r²SCAN+D3(BJ) run on SrMgPO4F (C2/c, No. 15) (remark: doubtful: it includes the strain energy of another functional's geometry) finished: energy of formation = -3.3 eV per atom
SCAN+rVV10 run on ilmenite-type cobalt titanium trioxide (remark: doubtful: it includes the strain energy of another functional's geometry) finished: energy of formation = -2.6 eV per atom [experimental value: formation enthalpy -291.5 kcal/mol (298 K)]